Calculated properties

monoclinic HfO2, complex formed by hafnium-site indium and hafnium-site zirconium, charge +1, spin 1, about C1 symmetry, nucleus: O with 1 Zr at 2.15 Å, 1 In at 2.20 Å and 1 Hf at 2.28 Å, with the most spin by PBEsol on HSE06 geometries => ¹⁷O A_iso -9.75 MHz, uniaxial hyperfine constant b of the oxygen-17 nucleus (A∥ = a + 2b) -32.7 MHz, ¹⁷O quadrupole coupling constant -6.14 MHz, spin density integrated over the atom's Voronoi cell 0.507 electrons